With rev-vdW-DF2//PBE0-D3(BJ), we obtain for the gas-phase reaction Zr(N(CH3)2)4 → Zr(N(CH3)2)3 + N(CH3)2 (remark: not checked against measurements) a molar enthalpy of reaction at 298 K of 351.5 kJ mol⁻¹.
With ωB97M-V//PBE0-D3(BJ), we obtain for the gas-phase reaction La(iBu)3 → LaH(iBu)2 + Me2C=CH2 (remark: not checked against measurements) a reaction enthalpy change, ΔH_rxn (298 K) of 104.5 kJ mol⁻¹, a reaction Gibbs energy, Δ_rG, at T = 298 K and p = 1 bar of 48 kJ mol⁻¹, a reaction Gibbs energy, Δ_rG, at T = 500 K and p = 1 bar of 6 kJ mol⁻¹ and a reaction Gibbs energy, Δ_rG, at T = 700 K and p = 1 bar of -36 kJ mol⁻¹.
Calculations on the gas-phase reaction cyclo[CH2CHCHCH2CHCHCHCH] → cyclo[CH2CHCHCHCHCHCHCH] + H with RPBE//PBE0-D3(BJ) yield a molar enthalpy of reaction at 298 K of 266.0 kJ mol⁻¹.
With rev-vdW-DF2//PBE0-D3(BJ), we obtain for the gas-phase reaction Rh(EtCp)(CO)2 → Rh(EtCp)(CO) + CO (remark: not checked against measurements; a ground state's spin is unsure) a molar enthalpy of reaction at 298 K of 240.0 kJ mol⁻¹.
Calculations on the gas-phase reaction Al(C2H5)2(acac) → Al(C2H5)(acac) + C2H5 (acac: acetylacetonate) with r2SCAN-D4//PBE0-D3(BJ) (remark: not checked against measurements) yield a molar enthalpy of reaction at 298 K of 283.7 kJ mol⁻¹.
Calculations on the gas-phase reaction Mo(OMe)6 + H2O → Mo(OH)(OMe)5 + MeOH with ωB97M(2)//PBE0-D3(BJ) (remark: not checked against measurements) yield a reaction enthalpy change, ΔH_rxn (298 K) of 17.8 kJ mol⁻¹.
Calculations on the gas-phase abstraction RhH(CO)4 + OH → Rh(CO)4 + H2O with ωB97M-V//ωB97X-D3(BJ) (remark: this method missed its lab check on transition metals' reaction enthalpies) yield an enthalpy change from reactants to products at 298 K of -201.6 kJ mol⁻¹, a ΔG_r at 1 bar and 100 °C of -205.5 kJ mol⁻¹, a ΔG_r at 1 bar and 200 °C of -206.4 kJ mol⁻¹, a ΔG_r at 1 bar and 300 °C of -207.0 kJ mol⁻¹ and a ΔG_r at 1 bar and 400 °C of -207.6 kJ mol⁻¹.
With PBE0-D3(BJ), we obtain for the gas-phase reaction Li(NMe2) → LiH + MeN=CH2 (remark: not checked against measurements) a reaction enthalpy change, ΔH_rxn (298 K) of 157.3 kJ mol⁻¹ and a ΔS of reaction at T = 298 K and p = 1 bar of 138 J/(mol K).
With ωB97M(2)//PBE0-D3(BJ), we obtain for the gas-phase reaction ZnMe2 + NH3 → ZnMe(NH2) + CH4 (remark: not checked against measurements) a reaction enthalpy change, ΔH_rxn (298 K) of -37.8 kJ mol⁻¹.
Calculations on the vapor-phase conversion of MoF6 and AlCl3 into MoClF5 and AlCl2F by exchange of ligands with CCSD(T)//ωB97X-D3(BJ) (remark: not checked against measurements) yield an enthalpy change from reactants to products at 298 K of -1.1 kJ mol⁻¹.
Calculations on WO2Cl2 + HCHO → W(HCOO)(OH)Cl2 (addition, gas phase) with PBE0-D3(BJ)//ωB97X-D3(BJ) (remark: not checked against measurements; strong spin-orbit coupling is left out) yield an enthalpy change from reactants to products at 298 K of 26.7 kJ mol⁻¹.
Calculations on the gas-phase reaction Si2H6 → SiH3SiH2 + H with CCSD(T)//PBE0-D3(BJ) (remark: not checked against measurements) yield a molar enthalpy of reaction at 298 K of 371.6 kJ mol⁻¹.
With RPBE//PBE0-D3(BJ), we obtain for the gas-phase reaction Al(N(CH3)2)2Br → Al(N(CH3)2)Br + N(CH3)2 (remark: not checked against measurements) a molar enthalpy of reaction at 298 K of 305.1 kJ mol⁻¹.
With ωB97M-V//ωB97X-D3(BJ), we obtain for the vapor-phase conversion of TiF4 and BH3 into TiHF3 and BH2F by exchange of ligands (remark: not checked against measurements) an enthalpy change from reactants to products at 298 K of 40.7 kJ mol⁻¹, a ΔG_r at 1 bar and 100 °C of 30.7 kJ mol⁻¹, a ΔG_r at 1 bar and 200 °C of 28.2 kJ mol⁻¹, a ΔG_r at 1 bar and 300 °C of 25.8 kJ mol⁻¹ and a ΔG_r at 1 bar and 400 °C of 23.4 kJ mol⁻¹.
With PW6B95-D3(BJ)//ωB97X-D3(BJ), we obtain for the gas-phase reaction Ru(EtCp)(dmpd) + Si(NH2)4 → Ru(NHSi(NH2)3)(dmpd) + EtCpH (second reactant: a molecular model of an amino group; surface modeled: silicon nitride; EtCpH: 1-ethylcyclopentadiene, dmpd: 2,4-dimethylpentadienyl) (remark: not checked against measurements; the new group bends back onto the metal, which a surface may not allow) an enthalpy change from reactants to products at 298 K of 165.4 kJ mol⁻¹.
With r2SCAN-D4//ωB97X-D3(BJ), we obtain for the gas-phase ligand exchange SnCl4 + Si2H6 → SnHCl3 + SiH3SiH2Cl (remark: not checked against measurements) an enthalpy change from reactants to products at 298 K of -14.9 kJ mol⁻¹.
With PBE0-D3(BJ)//ωB97X-D3(BJ), we obtain for the vapor-phase oxidative addition (OA) step RhCl(PF3)2 + SiH4 → RhH(SiH3)Cl(PF3)2 (remark: the same calculation in ωB97M-V missed its lab check on transition metals' reaction enthalpies) an enthalpy change from reactants to products at 298 K of -88.1 kJ mol⁻¹.
Calculations on the gas-phase reaction cyclo[C(CH3)(SiI3)CHCHCHCH] → cyclo[C(CH3)(SiI2)CHCHCHCH] + I with r2SCAN+rVV10//PBE0-D3(BJ) (remark: not checked against measurements) yield a molar enthalpy of reaction at 298 K of 273.0 kJ mol⁻¹.
Calculations on the gas-phase silylation GaF3 + SiH2Cl2 → Ga(SiHCl2)F2 + HF with ωB97M-V//ωB97X-D3(BJ) (remark: not checked against measurements) yield an enthalpy change from reactants to products at 298 K of 46.1 kJ mol⁻¹, a ΔG_r at 1 bar and 100 °C of 48.4 kJ mol⁻¹, a ΔG_r at 1 bar and 200 °C of 49.8 kJ mol⁻¹, a ΔG_r at 1 bar and 300 °C of 51.1 kJ mol⁻¹ and a ΔG_r at 1 bar and 400 °C of 52.5 kJ mol⁻¹.
With ωB97M-V//PBE0-D3(BJ), we obtain for the gas-phase reaction SiI4 → SiI2 + I2 (remark: not checked against measurements) a molar enthalpy of reaction at 298 K of 270.6 kJ mol⁻¹.
With ωB97M-V//PBE0-D3(BJ), we obtain for the gas-phase reaction ZrCl4 + NH3 → ZrCl3(NH2) + HCl (remark: not checked against measurements) a reaction enthalpy change, ΔH_rxn (298 K) of 75.2 kJ mol⁻¹, a reaction Gibbs energy, Δ_rG, at T = 298 K and p = 1 bar of 66 kJ mol⁻¹, a reaction Gibbs energy, Δ_rG, at T = 500 K and p = 1 bar of 59 kJ mol⁻¹ and a reaction Gibbs energy, Δ_rG, at T = 700 K and p = 1 bar of 52 kJ mol⁻¹.
With r2SCAN-D4//PBE0-D3(BJ), we obtain for the gas-phase reaction TaF4(NEt2) → TaHF4 + EtN=CHMe (remark: not checked against measurements) a reaction enthalpy change, ΔH_rxn (298 K) of 201.5 kJ mol⁻¹.
Calculations on the vapor-phase conversion of Al(C2H5)3 and Al(CH3)3 into Al(C2H5)2(CH3) and Al(C2H5)(CH3)2 by exchange of ligands with CCSD(T)//ωB97X-D3(BJ) (remark: not checked against measurements) yield an enthalpy change from reactants to products at 298 K of -0.2 kJ mol⁻¹.
Calculations on the gas-phase protolysis Pt(CH3)2(cod) + N2H4 → Pt(NH2NH)(CH3)(cod) + CH4 (cod: 1,5-cyclooctadiene) with PW6B95-D3(BJ)//ωB97X-D3(BJ) (remark: the same calculation in ωB97M-V missed its lab check on transition metals' reaction enthalpies) yield an enthalpy change from reactants to products at 298 K of -36.3 kJ mol⁻¹.
With PW6B95-D3(BJ)//ωB97X-D3(BJ), we obtain for the gas-phase protolysis Mo(N(CH3)2)4 + CH3OH → Mo(N(CH3)2)3(CH3O) + HN(CH3)2 (remark: the same calculation in ωB97M-V missed its lab check on transition metals' reaction enthalpies) an enthalpy change from reactants to products at 298 K of -16.5 kJ mol⁻¹.
With ωB97M-V//PBE0-D3(BJ), we obtain for the gas-phase reaction In(iPr)3 → InH(iPr)2 + propene (remark: not checked against measurements) a reaction enthalpy change, ΔH_rxn (298 K) of 78.5 kJ mol⁻¹, a reaction Gibbs energy, Δ_rG, at T = 298 K and p = 1 bar of 28 kJ mol⁻¹, a reaction Gibbs energy, Δ_rG, at T = 500 K and p = 1 bar of -9 kJ mol⁻¹ and a reaction Gibbs energy, Δ_rG, at T = 700 K and p = 1 bar of -46 kJ mol⁻¹.
With r2SCAN-D4//PBE0-D3(BJ), we obtain for the gas-phase reaction MoOBr4 + H2 → Mo(O)HBr3 + HBr (remark: not checked against measurements) a reaction enthalpy change, ΔH_rxn (298 K) of 57.3 kJ mol⁻¹.
With r2SCAN+rVV10//PBE0-D3(BJ), we obtain for the gas-phase reaction WI3 → WI2 + I (remark: not checked against measurements) a molar enthalpy of reaction at 298 K of 298.4 kJ mol⁻¹.
With optB88-vdW//PBE0-D3(BJ), we obtain for the gas-phase reaction CH3N(CH3)CH2CHNCH3 → CH3NCHCH2 + N(CH3)2 (remark: not checked against measurements) a molar enthalpy of reaction at 298 K of 255.4 kJ mol⁻¹.
With r2SCAN-D4//ωB97X-D3(BJ), we obtain for the gas-phase ligand exchange TiF4 + AlH(CH3)2 → TiHF3 + Al(CH3)2F (remark: not checked against measurements) an enthalpy change from reactants to products at 298 K of 12.2 kJ mol⁻¹.
Calculations on the gas-phase reaction SiCl2(CH3)2 → SiCl2CH3 + CH3 with ωB97M-V//PBE0-D3(BJ) (remark: not checked against measurements) yield a molar enthalpy of reaction at 298 K of 398.7 kJ mol⁻¹.
Calculations on the gas-phase abstraction InF3 + SiH3 → InF2 + SiH3F with r2SCAN-D4//ωB97X-D3(BJ) yield an enthalpy change from reactants to products at 298 K of -197.4 kJ mol⁻¹.